Simulation summary

Calculations on the band of the antisymmetric deformation of CH3 bonded to Si (6 modes per cell) at the reacting site before the step O-SiMe3* + MoO2Cl2 → O-MoO2Cl* + SiMe3Cl (earlier: SiMe3(NMe2) binds at O-H and loses NMe2 as HNMe2) on α-cristobalite SiO2(101) with 4.9 single silanols per nm² (1.6 nm² cell) with rev-vdW-DF2 (remark: such values missed their lab check in r2SCAN+rVV10) yield a harmonic wavenumber (intensity-weighted mean) of 1414 cm-1.